Calculated properties

Crystal & Space group & Functional & Result \\
\hline
C$_{16}$H$_{11}$F$_{3}$O & P-1, #2 & r2SCAN+rVV10 & energy above hull (E$_{hull}$) 227 meV atom⁻¹; cohesive energy per atom 5.26 eV/atom; crystal density 1.54 g cm⁻³ \\
Li1 Rb1 Se3 Ti1 & C2/c, #15 & r2SCAN+rVV10 & shortest Ti–Se bond length 2.32 Å; shortest Li–Se bond length 2.54 Å; shortest Rb–Se bond length 3.44 Å \\
F8 O1 Sb2 & C2/m, #12 & r2SCAN+rVV10 & mean Bader charge on antimony atoms 3.36 e; mean Bader charge on oxygen atoms -1.27 e; mean Bader charge on fluorine atoms -0.68 e \\
K3Ga2As2 & Immm & r2SCAN+rVV10 & formation energy -0.54 eV/atom \\